Simulation summary

At the r2SCAN meta-GGA level, CaAu2Si2 in P4/nmm shows a hyperbolic window width of 0.00 eV and an average imaginary part of the interband relative permittivity (800–2500 nm) of 25.

At the r2SCAN meta-GGA level, Mg3Ru2RhSn3 in P-62m shows a hyperbolic window width of 0.00 eV and an average imaginary part of the interband relative permittivity (800–2500 nm) of 37.

According to r2SCAN meta-GGA, LaCuAu2 in C2/c has a hyperbolic window width of 0.00 eV and an average imaginary part of the interband relative permittivity (800–2500 nm) of 30.

At the r2SCAN meta-GGA level, SrYPt2 in P4/mmm shows a hyperbolic window width of 0.00 eV and an average imaginary part of the interband relative permittivity (800–2500 nm) of 13.